Computed values

crystal; symmetry; case; theory; remark; result
B2 Hf1 O5; P3121; -; HSE06 hybrid DFT; -; calculated band gap 5.7 eV
N2 Rh1 Se2 Zr2; R-3m; (10-17) surface; r2SCAN meta-GGA; -; surface energy per unit area 0.8 J/m²
Br2 Ge1; Fdd2; -; r2SCAN+rVV10; -; "mass density 4.21 g cm⁻³; atomisation energy per atom 2.89 eV/atom"
AuCu3-type GdSn3; -; -; r2SCAN meta-GGA; -; "mass density 8.19 g cm⁻³; energy above the convex hull of competing phases 46 meV per atom; atomisation energy per atom 3.87 eV/atom; total density of states (TDOS) at EF 0.58 per eV per atom"
Al1 Cr1 S3; Cmc21; -; HSE06 hybrid DFT; -; calculated band gap 2.1 eV
Mn1 Ni2 Pt3; Cmmm; -; r2SCAN meta-GGA; -; atomic volume 14 Å^3/atom
Ca1 Ga1 O5 Ta1; C2/c; -; HSE06 hybrid DFT; -; "optical dielectric constant 3.64; lowest zone-center optical phonon frequency 60 1/cm; frequency of the highest optical mode at the Γ point (LO–TO splitting included) 921 1/cm"
B1 N1 Ti3; P21/m; (210) surface; r2SCAN meta-GGA; -; surface energy per unit area 2.2 J/m²
GeTeO5; P21/c; -; G0W0 with spin-orbit coupling; -; calculated band gap 3.0 eV
Ge1 Nb2 Te4; P21/c; -; the study of doping limits (r2SCAN+rVV10, against HSE06's band edges); -; "p-type Fermi-level pinning energy above the valence-band maximum -1.17 eV; n-type Fermi-level pinning position below the conduction band edge -0.61 eV"
Ca3B2N4; I213; (110) surface; r2SCAN meta-GGA; may be polar; surface energy per unit area 1.0 J/m²
KZnH3; C2/c; -; r2SCAN meta-GGA; -; electronic contribution to the dielectric constant from r2SCAN 2.70
CsSnTe2; P4/nmm; -; r2SCAN+rVV10; -; ΔHf -0.5 eV/atom
ErPdAs; F-43m; -; HSE06 hybrid DFT; 4f levels left out; calculated smallest valence-to-conduction band separation at the same k-point 0.53 eV
LiMgCdAlTe4; I-4; (110) surface; r2SCAN+rVV10; -; surface energy per unit area 0.7 J/m²
C5 Hf4 W1; P63/mmc; (10-12) surface; r2SCAN meta-GGA; -; work function Φ 3.6 eV
WMoTe4; Pmmn; -; HSE06 hybrid DFT; -; "calculated smallest valence-to-conduction band separation at the same k-point 1.43 eV; bandgap calculated with spin–orbit coupling (SOC) 1.09 eV"
B2 Ni7 Sc3; P63/mmc; (11-24) surface, treated as non-magnetic; r2SCAN meta-GGA; -; surface energy per unit area 2.1 J/m²
Ge1 Hf3; I-4; -; r2SCAN meta-GGA; -; ΔHf -0.5 eV/atom
Cu2 Zn15 Zr2; R-3m; (10-11) surface; r2SCAN meta-GGA; -; surface energy per unit area 1.4 J/m²
Ga7 Mn3; C2/m; (11-1) surface; r2SCAN meta-GGA; -; surface energy per unit area 0.9 J/m²
Bi2 O12 Pb1 Si3 Sr2; P-1; -; r2SCAN meta-GGA; -; atomic volume 15 Å^3/atom
Li2 Na2 O6 Te1 Zn1; Fddd; ion: O, by: vacancy, directions: 1; a learned potential (on structures that it relaxed and DFT didn't); -; activation energy for oxygen migration by the vacancy mechanism along the most favourable path, from a machine-learned interatomic potential 2.59 eV
BaBi4Ti4O15; Cc; -; r2SCAN meta-GGA; -; net magnetic moment μ 0.0 μB/atom
Cu4 Pd2 Pt1; R-3m; (0001) surface; PET-MAD, on structures that it relaxed and DFT didn't; on (0001), with the saddle 0.01 eV below the gas; MLIP activation barrier Ea for H2 dissociation from the gas phase at MLIP-optimized geometries 0.00 eV
N2 Ta1 Zr3; Cmcm; (101) surface; r2SCAN meta-GGA; -; work function Φ 3.9 eV
Se1 Te1; P1; -; r2SCAN+rVV10; -; bulk modulus B 23 GPa
CuAu-ordered AgInSe2; P-4m2; neutral In vacancy, In-rich; r2SCAN+rVV10; -; formation enthalpy 3.5 eV
LiGdHg7Zn7Se8S8; Cm; -; r2SCAN+rVV10; -; atomic volume 24 Å^3/atom
NaPt8; C2/m; (112) surface; r2SCAN meta-GGA; -; work function Φ 4.6 eV
AlSi2As; I-42d; (116) surface; r2SCAN meta-GGA; -; surface energy per unit area 0.9 J/m²
Nb1 O2 Rb1; P63/mmc; (0001) surface; r2SCAN meta-GGA; -; surface energy per unit area 0.2 J/m²